Formula, Case, Theory, Remark, Result
clean Co(0001) surface, "N atom (bonded to 2 C) of intact adsorbed 1,2,4-triazole, coverage = 1.19/nm2", RPBE ΔSCF on r²SCAN+rVV10 geometries, "not checked against measurements; a charge-transfer final state, so the main line may lie higher", "core-level N 1s binding-energy shift (relative to N bonded to 2 C in gaseous triazole, after adding the adsorbate-free surface's work function) -1.07 eV"
F-covered AlN(0001) (3 F per 4 topmost Al), "N atom (bonded to H and 2 C, and to Al of the surface; donating 2 H bonds to F) of intact adsorbed HNMe2, coverage = 1.00/nm2", r²SCAN ΔSCF on r²SCAN+rVV10 geometries, not checked against measurements; the slab has an unscreened polarization field; a bond of the surface opens, N 1s core-level shift relative to N bonded to H and 2 C in gas-phase HNMe2 1.31 eV; initial-state part of the N 1s shift (relative to N bonded to H and 2 C in gaseous HNMe2) 3.02 eV; final-state (screening) part of the N 1s shift (relative to N bonded to H and 2 C in gaseous HNMe2) -1.71 eV
"clean, distorted cubic TaN(100) surface", "N atom (bonded to 2 C and Ta, and to Ta of the surface; N-C 1.47 Å, N-Ta 2.27 Å, N-surface Ta 2.33 Å) of intact adsorbed Ta(NMe2)5, coverage = 0.65/nm2", r²SCAN ΔSCF on r²SCAN+rVV10 geometries, "not checked against measurements; the thin slab distorts; the surface is metastable, as it has a lower form; partly dissociated, with a bond stretched by over 18%; the slab is probably too thin, so it may be 0.4 eV off", "core-level N 1s binding-energy shift (relative to N bonded to 2 C and Ta in gaseous Ta(NMe2)5, a mean over 5 such atoms, after adding the adsorbate-free surface's work function) -0.31 eV; initial-state part of the N 1s shift (relative to N bonded to 2 C and Ta in gaseous Ta(NMe2)5, a mean over 5 such atoms, after adding the adsorbate-free surface's work function) 1.58 eV; final-state (screening) part of the N 1s shift (relative to N bonded to 2 C and Ta in gaseous Ta(NMe2)5, a mean over 5 such atoms, after adding the adsorbate-free surface's work function) -1.89 eV"
amorphous InGaZnO4 surface with OH at an areal density of 6.9 nm⁻², "N atom (in C8H20N2OTa; bonded to 2 C and Ta) of the adsorbed product of the step O-Ta(NtBu)(NEt2)2* + H2O → O-Ta(NtBu)(NEt2)(OH)* + HNEt2 (earlier: Ta(NtBu)(NEt2)3 binds at O-H and loses NEt2 as HNEt2), coverage = 0.86/nm2", PBEsol ΔSCF on r²SCAN+rVV10 geometries, "not checked against measurements; one small patch, and a learned potential made the glass; the surface is metastable, as it has a lower form; the product may have lower forms", core-level nitrogen 1s binding-energy shift relative to N bonded to 2 C and Ta in gaseous Ta(NtBu)(NEt2)3 -0.80 eV